With r2SCAN+U, we obtain for trigonal silver iron scandium oxide Ag2FeScO4 [P-3m1] a Sc NQCC (absolute value) of 15.0 MHz and a highest nuclear quadrupole resonance frequency of scandium of 3.22 MHz.
Calculations on tetragonal La-Mg-Cu-Ga compound La2MgCu4Ga3 [P-4m2] with DFT-r2SCAN yield a Mg NQCC (absolute value) of 4.87 MHz and a highest nuclear quadrupole resonance frequency of magnesium of 1.46 MHz.
With DFT-r2SCAN, we obtain for Sc5GeSb2 [Pnma] a Sb NQCC (absolute value) of 58.9 MHz and a highest nuclear quadrupole resonance frequency of antimony of 15.8 MHz.
With r2SCAN+U, we obtain for monoclinic CaLaMnRuO6 [Pc] a La NQCC (absolute value) of 55.1 MHz, a highest nuclear quadrupole resonance frequency of lanthanum of 11.7 MHz, a main component Vzz of the EFG tensor at Mn of -0.70 ×10²¹ V/m², a Mn quadrupolar asymmetry parameter ηQ of 0.14, a Mn NQCC (absolute value) of 5.58 MHz and a highest nuclear quadrupole resonance frequency of manganese of 1.67 MHz.
Calculations on hexagonal zirconium vanadium boride ZrV2B6 [P6/mmm] with DFT-r2SCAN yield a V NQCC (absolute value) of 1.97 MHz, a highest nuclear quadrupole resonance frequency of vanadium of 0.419 MHz, a main component Vzz of the EFG tensor at B of -0.51 ×10²¹ V/m², a B quadrupolar asymmetry parameter ηQ of 0.38, a B NQCC (absolute value) of 0.505 MHz and a highest nuclear quadrupole resonance frequency of boron of 0.259 MHz.
With DFT-r2SCAN, we obtain for trigonal strontium aluminum molybdenum oxide Sr3Al2MoO9 [P-3m1] a Mo NQCC (absolute value) of 0.203 MHz and a highest nuclear quadrupole resonance frequency of molybdenum of 0.061 MHz.
Calculations on tetragonal LaNiRhSnP [P4/nmm] with DFT-r2SCAN yield a Ni NQCC (absolute value) of 7.70 MHz, a highest nuclear quadrupole resonance frequency of nickel of 3.85 MHz, a main component Vzz of the EFG tensor at Rh of -4.33 ×10²¹ V/m², a Rh quadrupolar asymmetry parameter ηQ of 0.00, a main component Vzz of the EFG tensor at Sn of -16.2 ×10²¹ V/m² and a Sn quadrupolar asymmetry parameter ηQ of 0.00.
Calculations on BiCoO(AsO4) [P-1] with r2SCAN+U yield a Co NQCC (absolute value) of 85.1 MHz, a highest nuclear quadrupole resonance frequency of cobalt of 16.8 MHz, a main component Vzz of the EFG tensor at As of -3.10 ×10²¹ V/m², an As quadrupolar asymmetry parameter ηQ of 0.54, an As NQCC (absolute value) of 23.3 MHz and a highest nuclear quadrupole resonance frequency of arsenic of 12.2 MHz.
With r2SCAN+rVV10, we obtain for tetragonal Sr4La2Sb3O2 [I4/mmm] a La NQCC (absolute value) of 89.6 MHz, a highest nuclear quadrupole resonance frequency of lanthanum of 19.2 MHz, a main component Vzz of the EFG tensor at O of -0.90 ×10²¹ V/m², an O quadrupolar asymmetry parameter ηQ of 0.00, an O NQCC (absolute value) of 0.557 MHz and a highest nuclear quadrupole resonance frequency of oxygen of 0.167 MHz.
Calculations on orthorhombic MnO(SO4) [Pnma] with r2SCAN+U yield a S NQCC (absolute value) of 2.21 MHz and a highest nuclear quadrupole resonance frequency of sulfur of 1.16 MHz.
With DFT-r2SCAN, we obtain for rhombohedral Ba2Pt6BAs [R-3m] a B NQCC (absolute value) of 0.581 MHz, a highest nuclear quadrupole resonance frequency of boron of 0.290 MHz, a main component Vzz of the EFG tensor at As of -3.13 ×10²¹ V/m², an As quadrupolar asymmetry parameter ηQ of 0.00, an As NQCC (absolute value) of 23.5 MHz and a highest nuclear quadrupole resonance frequency of arsenic of 11.8 MHz.
Calculations on tetragonal La-Mg-Ag compound LaMg2Ag4 [I4/mmm] with DFT-r2SCAN yield a Mg NQCC (absolute value) of 0.497 MHz, a highest nuclear quadrupole resonance frequency of magnesium of 0.149 MHz, a main component Vzz of the EFG tensor at Ag of 5.88 ×10²¹ V/m² and an Ag quadrupolar asymmetry parameter ηQ of 0.29.